- oxygen-vacancy–fluorine complex near the interface of an amorphous HfO2 film on amorphous InGa3Zn2O8, 1.0 angstroms inside the HfO2 (amorphous) from interface 1: r²SCAN (remark: one site in one model; includes a wider rearrangement of the stack; a lower structure may be missing; not checked against measurements) Eb(F) referenced to F interstitial 4.0 Å inside a-HfO2, bound > 0, EF = EV of a-InGa3Zn2O8 1.19 eV